When orthorhombic bismuth titanium iron oxide Bi<sub>2</sub>TiFeO<sub>6</sub> in Amm2 (-4.5% biaxial strain in the (001) plane) is calculated with PBE, the average volume per atom is 15.3 Å³/atom.